- trigonal Y₂ZrIr₃ intermetallic (space group P3̄m1): DFT (PBEsol) Drude plasma energy ħω_p averaged over directions 5.102 eV, Drude ħω_p (ab-plane component) 5.140 eV, Drude plasma energy ħω_p along the c axis 5.024 eV, (ρλ)_avg over directions 11.46 10⁻¹⁶ Ω m², ab-plane ρ × λ 11.22 10⁻¹⁶ Ω m², (ρλ)_c 11.97 10⁻¹⁶ Ω m²
- orthorhombic TiRu₂ intermetallic (space group Cmcm): DFT (PBEsol) (remark: doubtful) Drude plasma energy ħω_p averaged over directions 4.225 eV
- tetragonal titanium iridium silicide (Ti₂IrSi₃) (space group P4/mmm): DFT (PBEsol) Drude plasma energy ħω_p averaged over directions 4.224 eV, Drude ħω_p (ab-plane component) 4.394 eV, Drude plasma energy ħω_p along the c axis 3.861 eV, (ρλ)_avg over directions 12.94 10⁻¹⁶ Ω m², ab-plane ρ × λ 11.62 10⁻¹⁶ Ω m², (ρλ)_c 16.76 10⁻¹⁶ Ω m²
- hexagonal lithium selenide (Li₅Se) (space group P6̄2m): DFT (PBEsol) Drude plasma energy ħω_p averaged over directions 2.842 eV, Drude ħω_p (ab-plane component) 2.723 eV, Drude plasma energy ħω_p along the c axis 3.066 eV, (ρλ)_avg over directions 23.67 10⁻¹⁶ Ω m², ab-plane ρ × λ 24.70 10⁻¹⁶ Ω m², (ρλ)_c 21.85 10⁻¹⁶ Ω m²